Simulation summary

| Compound | Symmetry | System | Functional | Remark | Result |
|---|---|---|---|---|---|
| tetragonal GeC₃ | P4̄m2 | - | r2SCAN | - | formation enthalpy 0.8 eV atom⁻¹ |
| trigonal AuNiPdGe | P3m1 | - | SCAN | doubtful: it includes the strain energy of another functional's geometry | formation enthalpy 0.0 eV atom⁻¹ |
| hexagonal LiAgF₂ | P6₃/mmc | - | PBEsol | - | unit cell dimension a 2.939 angstrom; lattice parameter c 11.49 angstrom; mass density 5.902 g cm⁻³; mean nearest-neighbour (NN) spacing 2.130 angstrom; average distance from Ag to its 6 nearest neighbors 2.457 angstrom |
| In2AlGaAs2P2 | Pmm2 | 1 + 1 superlattice | PBEsol | - | electron effective mass 0.06 m_0 |
| In2GaAlP4 | Pmm2 | - | LDA | - | electron effective mass 0.13 m_0 |
| rock salt zirconium nitride | - | - | vdW-DF-cx | - | N(E) within ~0.4 eV of EF 0.328 states/eV per atom |
| trigonal PtTeSe | P3m1 | - | PBE | - | theoretical energy band gap 0.0 eV |
| KGeSb | P63mc | - | LDA | - | elastic tensor component C44 17.59 GPa; highest phonon frequency at q = 0 for the cell used in the calculation 220.7 1/cm; ν_VRH 0.249; isotropic aggregate VP 3.595 km s⁻¹; isotropic aggregate VS 2.079 km s⁻¹; Debye temperature derived from elastic moduli 220.4 K |